DFT results

Ti$_2$FeRuAl$_4$ (P-4m2, tetragonal) | DFT-LDA (remark: doubtful: it includes the strain energy of another functional's geometry) | ΔH$_{mix}$ relative to TiRuAl$_2$ (F-43m) and TiFeAl$_2$ (F-43m) 3.974 meV atom⁻¹